Computed values

We ran hybrid DFT (HSE06) on 1T-HfSe2 (space group P-3m1, trigonal) (+0.8% biaxial strain in the (0001) plane) and found that its calculated widest gap near the Fermi level is 1.006 eV and its calculated gap between filled and empty levels is 1.006 eV. Experimentally, HfSe2 (P-3m1) has a band gap of 1.13 eV (n-type).

When a neutral cadmium monovacancy in rhombohedral CdZnSeTe (space group R3m, rhombohedral) (calculated in a cell of 28 atoms) is calculated with DFT-PBEsol, the calculated widest gap near the Fermi level is 0.833 eV and the calculated gap between filled and empty levels is 0.000 eV.

We ran DFT-PBE on neutral interstitial nitrogen in trigonal Sc2InN3 (space group P-3m1, trigonal) (+3% equibiaxial strain in (0001) ∥ cubic {111}, supercell size: 24 atoms) and found that its calculated widest gap near the Fermi level is 0.256 eV and its calculated gap between filled and empty levels is 0.256 eV.

We ran HSE06@PBE on Cd5HgS6 (space group P3m1) and found that its calculated widest gap near the Fermi level is 1.625 eV and its calculated gap between filled and empty levels is 1.625 eV.